Calculated properties

compound; space group; method; largest local moment [Bohr magnetons]; magnetisation μ_0M [T]; energy of the lowest non-ferromagnetic order relative to the ferromagnetic state [meV per magnetic atom]
orthorhombic Ni₂O₄Pt; Imma; r2SCAN+U; 1.67; 0.00; -30.2